DFT results

Task: estimate the DFT-r2SCAN result for YRhP (yttrium rhodium phosphide) (Pnma, no. 62).
Answer: signed spin polarisation of the current (majority +, minority −) 0.0 %

Q: What does DFT-r2SCAN give for Na2NiRuAs2 (Ibam)?
A: The signed spin polarisation of the current (majority +, minority −) is 0.0 %, the lowest intraband plasma frequency over all polarization directions is 1.14 eV, the maximum directional plasma frequency ω<sub>p</sub>,max is 3.60 eV, the electron mean free path–resistivity product λρ_0 is 20.3 10⁻¹⁶ Ω m², the resistivity times electron mean free path along the axis where the product is smallest is 12.6 10⁻¹⁶ Ω m² and the ρλ along the worst axis is 100.4 10⁻¹⁶ Ω m².